First-principles data

Hf3Ti2Se6Te4 (P3m1, trigonal) was studied in PBE+D3(BJ), where its formation energy equals -1.06 eV per atom.